crystal  space group  case  theory  remark  defect formation enthalpy with the Fermi energy at midgap [eV]
tetragonal Mg2K2AsP  P4mm, tetragonal  Mg-on-K antisite (Mg_K), site 1b at 0.5 0.5 0.28, in the growth that favours it most  r2SCAN+rVV10 with HSE06 band edges  -  1.00
cubic AgSbF6  Ia-3, cubic  substitutional Sr on the Ag site (Sr_Ag), in the growth that favours it most  r2SCAN with HSE06 band edges  -  -0.54
orthorhombic Ta2MgO6  Pbcn, orthorhombic  Ta-on-Mg antisite (Ta_Mg), in the growth that favours it most  r2SCAN with HSE06 band edges  further charges may be stable  -3.28
geikielite (TiMgO3)  R-3, rhombohedral  Ti-site vacancy (V_Ti), in the growth that favours it most  r2SCAN with HSE06 band edges  -  5.30
Ba2Mg3F10  C2/m  Ba vacancy, site 4i at 0.11 0 0.72, in the growth that favours it most  r2SCAN with HSE06 band edges  further charges may be stable  -2.28
orthorhombic NbMg2LaN4  Pmn2_1, orthorhombic  N-site vacancy (V_N), site 4b at 0.22 0.66 0.61, in the growth that favours it most  r2SCAN with HSE06 band edges  further charges may be stable  0.91
tetragonal CuYOSe  P4/nmm, tetragonal  Se-site vacancy (V_Se), in the growth that favours it most  r2SCAN with HSE06 band edges  -  2.18
rhombohedral Sr7ZrB6O18  R-3, rhombohedral  substitutional Cr on the Zr site (Cr_Zr), in the growth that favours it most  r2SCAN with HSE06 band edges  -  -0.26